Simulation summary

rhombohedral CuTaO$_3$ (R$\bar{3}$c) | DFT (PBEsol) | m$_e$*: 0.57 m0
trigonal K$_2$SnGeSb$_2$ (P3m1), 1 + 1 superlattice | DFT (PBEsol) | V/N: 33.6 Å^3/atom
A-type Y$_2$O$_3$ (P$\bar{3}$m1) | DFT (PBEsol) | ε(0): 19.3 [experiment: Y2O3 (Ia-3): static permittivity 15 (approximate value)]
monoclinic Ga$_2$AlInO$_6$ (Cm), 1 + 1 superlattice | DFT (PBE) (remark: doubtful: it includes the strain energy of another functional's geometry) | ΔH$_f$: -1.98 eV/atom
WSTe, sheet, two layers, parallel, S over W | PBE+D3(BJ) | lattice constant a: 3.322 Å | ⟨d$_{NN}$⟩: 2.523 Å | separation of the outermost nuclei along the surface normal: 9.828 Å | center-to-center interlayer distance: 6.422 Å
TiSi2C3 (P63mc) | r2SCAN meta-GGA | m$_e$*: 0.77 m0
tetragonal In$_2$Ga$_2$Sb$_3$P (P$\bar{4}$2m), 2 + 2 superlattice | r2SCAN meta-GGA | D$_{calc}$: 5.385 g/cc | ⟨d$_{NN}$⟩: 2.591 Å | lattice constant a: 6.164 Å | lattice parameter c: 12.42 Å | avg. distance from In to its 4 NNs: 2.743 Å | avg. distance from Ga to its 4 NNs: 2.617 Å
tetragonal GeSnSSe (P4/mmm) | DFT-LDA | V/N: 22.2 Å^3/atom
tetragonal NiPtFe$_2$ (P4/mmm), 1 + 1 superlattice | RPBE | net magnetization: 1.66 μ_B/atom
Sb2SSeTe, 2D slab, parallel bilayer, Te-on-Sb stacking | PBEsol+D3(BJ) (remark: doubtful) | E$_{vac}$ − E$_{CBM}$: 5.44 eV
NbS$_2$, 2D form, two layers, turned 180°, S over a hollow | DFT-LDA | E$_{vac}$ − E$_F$: 6.35 eV
WS$_2$, 2D form, two layers, parallel, S over W | rev-vdW-DF2 (remark: doubtful) | VBM depth below vacuum: 5.47 eV